Simulation summary

[HSE] Ca₃Sc₃Sn₂TaO₁₄ (P321), under 6 GPa: relative volume change = -5.002 %